DFT results

r²SCAN+rVV10 run on clean Si(001)-2×1, with one P atom in the nearest like top site that isn't bonded to the site, reaction SiH2Cl2(g) → SiHCl2* + H* (dissociative adsorption) at the two atoms of one dimer (bare Si and bare Si), 2.36 nm² cell finished: ZPE(TS) − ZPE(adsorbed state) = -0.02 eV, ZPE(TS) − ZPE(separated reactants) = -0.01 eV, change in zero-point energy on adsorption, before reaction = 0.01 eV, ZPE contribution to the overall reaction energy, from the separated reactants to the product = 0.02 eV
r²SCAN+rVV10 run on alpha-cristobalite SiO₂ (101) surface, single silanol coverage 4.9 /nm², reaction O-WCl4* + H2O → O-WCl3(OH)* + HCl (co-reactant's ligand exchange; following O-H* + WCl5 → O-WCl4* + HCl; the grafted W is bonded to one O and one OH of the surface), lateral cell area of 1.63 nm² (remark: the saddle may be that of another motion) finished: ZPE(TS) − ZPE(adsorbed state) = -0.13 eV, ZPE(TS) − ZPE(separated reactants) = -0.02 eV
r²SCAN+rVV10 run on otherwise H-covered 3C-SiC(001)-2×1, reaction C2H2(g) → C2H2* (addition to dangling bonds; one C atom bonds to each site) at the two atoms of one dimer (bare Si and bare Si), 1.52 nm² cell (remark: the saddle may be that of another motion) finished: ZPE(TS) − ZPE(adsorbed state) = -0.01 eV, ZPE(TS) − ZPE(separated reactants) = 0.05 eV
r²SCAN+rVV10 run on H-covered Si(100)-(2×1) at 1 ML (one H per dimer atom), reaction Si-H* + SiPh(OMe)3 → Si-SiPh(OMe)2* + MeOH (ligand exchange on a hydrogen-ended surface), lateral cell area of 1.18 nm² finished: ZPE(TS) − ZPE(adsorbed state) = 0.05 eV, ZPE(TS) − ZPE(separated reactants) = 0.05 eV, change in zero-point energy on adsorption, before reaction = 0.01 eV, zero-point vibrational energy (ZPVE) correction to the reaction energy between separated reactants and separated products = 0.03 eV
r²SCAN+rVV10 run on clean InP(110), reaction Si (adatom) + In (top layer) → Si (top layer) + In (adatom) (an adatom's exchange into the top layer), 1.47 nm² cell finished: change in activation barrier due to zero-point energy = -0.01 eV, ΔZPE of reaction = 0.01 eV
r²SCAN+rVV10 run on RuAl(110) with 4.0 F per nm² on its terrace, etch step *AlF2 + *F → AlF3(g) (the Al is an adatom, and takes F from the terrace), 1.00 nm² cell (remark: r2SCAN+rVV10's magnetism here may be an artefact) finished: change in zero-point energy from initial state to transition state = -0.02 eV, ZPE correction to ΔE_r to the separated products = -0.02 eV
r²SCAN+rVV10 run on β-Si₃N₄(0001) with 6.0 surface NH₂ and 6.0 surface NH species per square nanometre, reaction N-SiH(NMe2)2* + H → N-SiH(NMe2)(NMeCH2)* + H2 (hydrogen abstraction by a radical; following N-H* + SiH(NMe2)3 → N-SiH(NMe2)2* + HNMe2; the grafted Si is bonded to one NH of the surface), lateral cell area of 1.50 nm² finished: ZPE(TS) − ZPE(adsorbed state) = -0.06 eV, ZPE(TS) − ZPE(separated reactants) = -0.05 eV, change in zero-point energy on adsorption, before reaction = 0.01 eV, zero-point vibrational energy (ZPVE) correction to the reaction energy between separated reactants and separated products = -0.10 eV
r²SCAN+rVV10 run on Br-covered Mo(110) (3.6 Br atoms per nm² on the terrace), etch step *MoBr + *Br → MoBr2(g) (the Mo is an adatom, and takes Br from the terrace), A = 1.12 nm² per surface cell finished: change in zero-point energy from initial state to transition state = -0.01 eV
r²SCAN+rVV10 run on otherwise clean Ge(001)-2×1, reaction H* + Cl* → HCl(g) (recombinative desorption) at neighbouring atoms of two dimers in one row (Ge-H and Sn-Cl), 2.56 nm² cell (remark: the saddle may be that of another motion) finished: change in activation barrier due to zero-point energy = -0.02 eV
r²SCAN+rVV10 run on clean Si(001)-2×1, with its top layer of Ge, reaction AsH3(g) → AsH2* + H* (dissociative adsorption) at the two atoms of one dimer (bare Ge and bare Ge), 2.36 nm² cell finished: ZPE(TS) − ZPE(adsorbed state) = -0.09 eV, ZPE(TS) − ZPE(separated reactants) = -0.03 eV, change in zero-point energy on adsorption, before reaction = 0.06 eV, ZPE contribution to the overall reaction energy, from the separated reactants to the product = 0.05 eV
r²SCAN+rVV10 run on pristine amorphous HfO₂ surface, etch step CH3Cl(g) → CH3 (on 1 O) + Cl (on 1 Hf) (CH3Cl breaking its C-Cl bond), A = 1.19 nm² per surface cell (remark: one patch of a glass that a learned potential made) finished: ΔE_ZPE for the barrier measured from the adsorbed state = -0.03 eV, ΔZPE of the transition state relative to the separated reactants = 0.02 eV, ZPVE correction to the adsorption energy before reaction = 0.05 eV, ZPE(product) − ZPE(separated reactants) = 0.06 eV
r²SCAN+rVV10 run on (01-12) InF₃, ligand transfer F* + AlCl(CH3)2 → Cl* + AlF(CH3)2, which hands Cl to a top In atom (originally bonded to 6 F), A = 1.17 nm² per surface cell (remark: the saddle may be that of another motion) finished: ΔE_ZPE for the barrier measured from the adsorbed state = -0.01 eV, ΔZPE of the transition state relative to the separated reactants = 0.05 eV
r²SCAN+rVV10 run on bare Cu(100), etch step HCl(g) → Cl (on 4 Cu) + H (on 2 Cu) (HCl breaking its H-Cl bond), 1.01 nm² cell finished: ΔE_ZPE for the barrier measured from the adsorbed state = -0.11 eV, ΔZPE of the transition state relative to the separated reactants = -0.10 eV, ZPVE correction to the adsorption energy before reaction = 0 eV, ZPE(product) − ZPE(separated reactants) = -0.04 eV
r²SCAN+rVV10 run on otherwise bare GaN(10-10), reaction CH3* → CH2* + H* (decomposition of an adsorbed fragment; the group's H moves to a surface N atom that is three or more bonds from its site, and its C atom bonds to a surface Ga atom that is two bonds from its site) at two bonded surface atoms (Ga-CH3 and N-H), lateral cell area of 1.32 nm² finished: change in activation barrier due to zero-point energy = -0.14 eV, ΔZPE of reaction = 0.02 eV
r²SCAN+rVV10 run on clean α-Al₂O₃(0001) surface, reaction Hf(NEtMe)4 → Hf(NEtMe)3* + NEtMe* (dissociative adsorption), lateral cell area of 1.37 nm² (remark: the saddle may be that of another motion) finished: ZPE(TS) − ZPE(adsorbed state) = -0.03 eV, ZPE(TS) − ZPE(separated reactants) = 0.01 eV
r²SCAN+rVV10 run on OH-terminated amorphous InGaZnO₄ (6.9 OH nm⁻²), reaction O-H* + SiCl4 → O-SiCl3* + HCl (first ligand exchange), lateral cell size 1.16 nm² (remark: one patch of a glass that a learned potential made) finished: ZPE contribution to E_a (from the adsorbed state) = -0.03 eV, ΔZPE (separated reactants → transition state) = 0.02 eV, ZPE contribution to the adsorption energy of the intact reactant = 0.05 eV, change in zero-point energy from isolated reactants to isolated products = -0.09 eV
r²SCAN+rVV10 run on Ge(100)-2×1 with the dangling bond of every dimer atom saturated by one H, etch step (*Ge)2GeF2 + HCl(g) → (*Ge)GeClF2 + *GeH (HCl breaking the Ge-Ge back bond; once the site has reacted with 1 HF), 1.28 nm² slab model finished: zero-point vibrational energy (ZPVE) correction to the barrier height from the adsorbed state = -0.11 eV, ΔZPE (separated reactants → TS) = -0.06 eV, change in zero-point energy upon adsorption, before reaction = 0.05 eV, ZPE(product) − ZPE(separated reactants) = 0.04 eV
r²SCAN+rVV10 run on otherwise adsorbate-free GaP(001) in the 2×4 mixed-dimer structure, reaction H* + H* → H2(g) (recombinative desorption) at the two atoms of one dimer (Ga-H and P-H), lateral cell area of 2.36 nm² (remark: the surface rearranged as it relaxed) finished: change in activation barrier due to zero-point energy = -0.10 eV, ZPE correction to the reaction energy, with separated products as the final state = -0.13 eV
r²SCAN+rVV10 run on (110)-oriented rutile TiO₂ with a bare surface, etch step Cl2(g) → Cl (on 1 O) + Cl (on 1 Ti) (Cl2 breaking its Cl-Cl bond), A = 1.15 nm² per surface cell (remark: sensitive to the slab's thickness) finished: ΔE_ZPE for the barrier measured from the adsorbed state = -0.02 eV, ΔZPE of the transition state relative to the separated reactants = 0.00 eV, ZPVE correction to the adsorption energy before reaction = 0.03 eV, ZPE(product) − ZPE(separated reactants) = 0.02 eV
r²SCAN+rVV10 run on clean (110)-oriented InP surface, reaction Mg(C5H5)2(g) → MgC5H5* + C5H5* (dissociative adsorption; MgC5H5 goes to the In atom and C5H5 to the P atom) at two top atoms that surface each other across a trough (bare In and bare P), lateral cell area of 1.47 nm² finished: zero-point correction to the activation barrier (from an intermediate) = -0.02 eV, ZPE(TS) − ZPE(separated reactants) = -0.02 eV, change in zero-point energy on adsorption, before reaction = 0.00 eV, ZPE contribution to the overall reaction energy, from the separated reactants to the product = 0.00 eV
r²SCAN+rVV10 run on clean (110)-oriented GaP surface, reaction As (adatom) + P (top layer) → As (top layer) + P (adatom) (an adatom's exchange into the top layer), lateral cell area of 1.25 nm² finished: change in activation barrier due to zero-point energy = -0.01 eV, ΔZPE of reaction = 0.00 eV
r²SCAN+rVV10 run on clean tungsten (110) surface, reaction SiMe3* → SiMe2* + Me* (further dissociation; following SiMe3(NMe2) → SiMe3* + NMe2*; the grafted Si is bonded to three W of the surface), lateral cell area of 1.13 nm² finished: change in activation barrier due to zero-point energy = -0.02 eV, ΔZPE of reaction = -0.03 eV